Computed values

When a gain peak (mostly the Si-H stretch of SiH bonded to three Si) in the infrared difference spectrum (after less before, reacting groups only, field normal to the surface, 20 cm-1 line width) of the step SiH2Cl2(g) → SiHCl2* + H* (at two bonded surface atoms (bare Ge and bare Ge)) on otherwise H-passivated (110) surface of Si (slab model with a cell area of 1.3 nm²) is calculated with r2SCAN+rVV10 (remark: not checked against measurements; the product may have lower forms), the IR intensity gain per cell, expressed as a single line of equal peak height is 10 km/mol.